- BiGeSbTe4 in R3m, no. 160: rev-vdW-DF2 (remark: without LO-TO splitting) highest zone-center phonon frequency 161 cm⁻¹
- CoNi2Al3 in Cmmm, (010) surface, 6.1 Å film: EAM (force field) surface energy 1.3 J/m²
- wurtzite InN in P63mc, (10-10) surface, 12.2 Å film: r2SCAN mean distance to the nearest neighbour 2.115 Å, distance between the film's outermost nuclei 10.25 Å, shortest distance between two atoms 2.044 Å
- CSi22Sn in P1, no. 1: MACE-MPA-0 (machine-learned potential) longitudinal speed of sound in a polycrystal 7.207 km/s, transverse speed of sound in a polycrystal 4.136 km/s, elastic Debye temperature 503.4 K
- Ga4In2La in Cmm2, no. 35: PBEsol formation energy -0.3 eV per atom
- MoReS4 in C2/m, no. 12, freestanding sheet, 1-layer slab: PBE+D3(BJ) mean distance to the nearest neighbour 2.390 Å, height between the outermost atoms 3.304 Å, lattice constant a 3.101 Å, lattice constant b 5.493 Å
- As3RbZn4 in P4/mmm, no. 123, Si_As defect (8-fold site), site fraction 1/12: SevenNet-0+D3(BJ) (machine-learned potential) substitution energy 0.5 eV
- CdSnO3, (0001) film, about 15 Å thick (on the ordered crystal's own axes), with Mg for the outermost Cd: WC ionization potential 6.2 eV
- AlAs6In5 in Cm, no. 8: LDA (remark: doubtful: it includes the strain energy of another functional's geometry) formation energy -0.2 eV per atom
- Pb2STe(11-20) in R-3m, no. 166, thickness t = 6.5 Å: PBEsol work function 4.4 eV
- Bi3Sr, (111)-oriented film, approximately 12 Å thick, with Tl on the outermost Bi sites: PBEsol calculated band gap 0.0 eV
- perovskite BaZrS3 in Pnma, (100) surface, 10.6 Å film: PBEsol surface energy 0.6 J/m²